Computed values

HSE06 on r²SCAN geometries gives an O atom (bonded to 1 In and 2 Ga; 3.25 Å from the defect) at an O vacancy holding one H (charge -1; as H on metal; the missing O was bonded to 2 In and 1 Zn; nearest metals In at 1.9 Å, Zn at 2.2 Å, In at 2.2 Å, Ga at 3.3 Å and Ga at 3.6 Å) in amorphous InGaZnO4 (a-InGaZnO4) (remark: such values missed their lab check; a learned potential made the glass; it may ionize in a larger cell; metals trap two of the electrons, and in HSE06 such forms are almost never as stable as charge +1; includes a lasting rearrangement of the glass) a nuclear quadrupole coupling constant C_Q of ¹⁷O of 5.23 MHz.